InP, pair made of P on the In site and C on the P site, charge 0, spin 1/2, about Cs symmetry, nucleus: P with 1 C at 1.79 Å and 2 P at 2.37 to 2.38 Å, part of the defect, 2.6 Å from the atom with the most spin by HSE (remark: the isotropic part lacks core polarization) => isotropic ³¹P hyperfine coupling a 2305 MHz, axial ³¹P hyperfine coupling b (A∥ = a + 2b) 42.0 MHz
GaP, pair made of H in an interstitial position and Mg on the Ga site, charge -1, spin 1/2, about Cs symmetry, nucleus: P with 4 Ga at 2.35 to 2.37 Å, 2.37 Å from the atom with the most spin by DD-PBE0 on HSE06 geometries (remark: this charge is never the stable one; the isotropic part lacks core polarization) => isotropic ³¹P hyperfine coupling a 171 MHz, axial ³¹P hyperfine coupling b (A∥ = a + 2b) 15.8 MHz